First-principles data

compound, space group, case, theory, result
Hg2O(NO3), P21/c, (102) surface, r2SCAN+rVV10, electron affinity E_ea calculated with a semilocal XC functional 4.95 eV; ionisation energy I at the semilocal level 6.80 eV
TiSi₁₇N₂₄, "Pm, #6", -, HSE06 hybrid DFT, computed E_gap 4.0 eV